Calculated properties

alluaudite-like AgNi3(HPO4)2(PO4) by r²SCAN+U → electrons per atom (filled shells, Ag 4d) 9.9, band centre from the valence band top (filled shells, Ag 4d) -1.23 eV, electrons per atom (filled shells, Ni 3d) 8.2, band centre from the valence band top (filled shells, Ni 3d) -3.06 eV, electrons per atom (filled shells, H 1s) 0.4, band centre from the valence band top (filled shells, H 1s) -8.64 eV
Gd2Pd2Pb (space group #127) by r2SCAN → electrons per atom (filled shells, Gd 5d) 2.0, band centre from the Fermi level (filled shells, Gd 5d) -2.47 eV, electrons per atom (filled shells, Gd 4f) 7.1, band centre from the Fermi level (filled shells, Gd 4f) -5.51 eV, electrons per atom (filled shells, Pd 4d) 9.3, band centre from the Fermi level (filled shells, Pd 4d) -3.36 eV
TaWB2 (space group #38) by r2SCAN → electrons per atom (filled shells, Ta 5d) 4.0, band centre from the Fermi level (filled shells, Ta 5d) -4.12 eV, electrons per atom (filled shells, W 5d) 4.9, band centre from the Fermi level (filled shells, W 5d) -4.03 eV, electrons per atom (filled shells, B 2p) 2.5, band centre from the Fermi level (filled shells, B 2p) -5.69 eV
Li6NiCo(CO3)2(PO4)2 (space group #6) by r²SCAN+U → electrons per atom (filled shells, Ni 3d) 8.2, band centre from the valence band top (filled shells, Ni 3d) -2.55 eV, electrons per atom (filled shells, Co 3d) 7.2, band centre from the valence band top (filled shells, Co 3d) -2.09 eV, electrons per atom (filled shells, C 2p) 1.4, band centre from the valence band top (filled shells, C 2p) -6.37 eV